Computed values

Task: estimate the r2SCAN+rVV10 on rev-vdW-DF2 geometries result for an ordered monolayer of the sulfonic acid C8H18O3S (R-SO3H → RSO3* + H*, R = octyl, H* on a surface anion) on bare (100) surface of MgO (grafting density 4.55 molecules/nm², 2 per simulation cell) (remark: this kind of calculation missed its lab check; such changes were mostly too negative).
Answer: WF shift vs. uncoated substrate (flat-band vacuum-level step) 1.45 eV

Q: What does rev-vdW-DF2 give for an ordered monolayer of the carboxylic acid C9H18O2 (R-COOH → RCOO* + ½ H2, R = octyl) on uncoated W2N(001) in the tetragonal β-Mo2N structure type (grafting density 5.46 molecules/nm², 1 per simulation cell) (remark: this kind of calculation missed its lab check; such changes were mostly too negative)?
A: The work-function modification Δϕ due to the coating is -1.56 eV.